Simulation summary

Task: estimate the r2SCAN result for BaLaAu2Zn (Pmmn).
Answer: calculated density 9.01 g/cm³, ΔE vs. competing phases 109 meV/atom, crystal binding energy relative to isolated atoms 3.50 eV per atom and N(EF) 0.83 per eV per atom

Task: estimate the r2SCAN+rVV10 result for Mg8Hg7TcTe16 (R3m).
Answer: G 12 GPa and E 34 GPa

Task: estimate the r2SCAN result for Ir2CuP2Br (I4/mmm).
Answer: theoretical Eg 0.0 eV

Q: What does HSE06 give for Sr3PbO4 (Fmm2)?
A: The theoretical fundamental gap including spin–orbit effects is 2.82 eV and the ΔE vs. competing phases is 19 meV/atom.